Calculated properties

compound, space group, system, functional, remark, ²⁹Si isotropic hf coupling (Axx + Ayy + Azz)/3 [MHz], ²⁹Si dipolar hyperfine coupling T (A∥ = a_iso + 2T) [MHz]
diamond cubic Si, Fd-3m, "interstitial Ru, charge 0, spin 1, about Td symmetry, nucleus: Si with 4 Si at 2.35 to 2.36 Å, 4.73 Å from the atom with the most spin, mean of 4 alike", PBEsol on HSE06 geometries, the isotropic part lacks core polarization, 0.98, -0.09
4H-silicon carbide, P6₃mc, "silicon vacancy next to oxygen in an interstitial position, 4H polytype, charge +1, spin 1/2, on the hexagonal site of Si, about Cs symmetry, nucleus: Si with 4 C at 1.87 to 1.98 Å, 3.15 Å from the atom with the most spin", HSE06 hybrid DFT, "a lower, rearranged state exists; the isotropic part lacks core polarization", 2.63, -0.45